amorphous Si0.5Sm0.5O1.27N0.32 on Si3Ge was studied in dielectric-dependent PBE0 (remark: a learned potential made the glass; this method failed its lab check; 4f levels left out), where its calculated insulator gap equals 5.434 eV.
a film of amorphous Be0.9Si0.1O1.1 on 4H-SiC was studied in dielectric-dependent PBE0 (remark: a learned potential made the glass), where its calculated insulator gap equals 8.483 eV.
a film of amorphous Mg0.9Ta0.1O0.7N0.3 on InGaAs2 was studied in dielectric-dependent PBE0 (remark: a learned potential made the glass; this method failed its lab check), where its calculated insulator gap equals 4.138 eV.
Within dielectric-dependent PBE0, a film of amorphous Y0.9Hf0.1O1.55 on Ge (remark: a learned potential made the glass; this method failed its lab check) is found to have a calculated insulator gap of 5.746 eV.
Within dielectric-dependent PBE0, amorphous Y0.7Hf0.3O1N0.43 on 4H-SiC (remark: a learned potential made the glass) is found to have a calculated insulator gap of 3.940 eV.
Within dielectric-dependent PBE0, a film of amorphous B2O3 on InAs (remark: a learned potential made the glass; this method failed its lab check) is found to have a calculated insulator gap of 10.383 eV.
Within dielectric-dependent PBE0, a film of amorphous PrN0.14O1.29 on 4H-SiC (remark: a learned potential made the glass; 4f levels left out) is found to have a calculated insulator gap of 3.672 eV.
a film of amorphous Si0.6Sc0.4O1.8 on Ge was studied in dielectric-dependent PBE0 (remark: a learned potential made the glass; this method failed its lab check), where its calculated insulator gap equals 7.853 eV.
Within dielectric-dependent PBE0, a film of amorphous Zr0.3Ge0.7O2 on GaN (remark: a learned potential made the glass) is found to have a calculated insulator gap of 6.341 eV.
Within dielectric-dependent PBE0, a film of amorphous Ga0.7Al0.3O0.91N0.39 on 4H-SiC (remark: a learned potential made the glass) is found to have a calculated insulator gap of 4.031 eV.
a film of amorphous Lu0.9Ca0.1O1.45 on 4H-SiC was studied in dielectric-dependent PBE0 (remark: a learned potential made the glass), where its calculated insulator gap equals 5.537 eV.
Within dielectric-dependent PBE0, amorphous Hf0.9Zr0.1O2 on Si (remark: a learned potential made the glass; this method failed its lab check) is found to have a calculated insulator gap of 6.125 eV.
Within dielectric-dependent PBE0, a film of amorphous MgSrO2 on 4H-SiC (remark: a learned potential made the glass) is found to have a calculated insulator gap of 4.921 eV.
Within dielectric-dependent PBE0, a film of amorphous Al0.9Sr0.1O1.45 on 4H-SiC (remark: a learned potential made the glass) is found to have a calculated insulator gap of 7.158 eV.
a film of amorphous Zr0.8Si0.2O1.71N0.19 on 4H-SiC was studied in dielectric-dependent PBE0 (remark: a learned potential made the glass), where its calculated insulator gap equals 5.184 eV.
a film of amorphous Ta0.8Nb0.2O2.5 on GaN was studied in dielectric-dependent PBE0 (remark: a learned potential made the glass), where its calculated insulator gap equals 5.539 eV.